Computed values

## LiF(100) surface, ligand transfer F* + GaCl3 → Cl* + GaFCl2, which hands Cl to a top Li atom (originally bonded to 5 F), 1.18 nm^2 surface supercell
ωB97M-V//r2SCAN+rVV10 results
remark: not checked against measurements; the product has a lower form
reaction energy (from the separated reactants to the separated products): 2.29 eV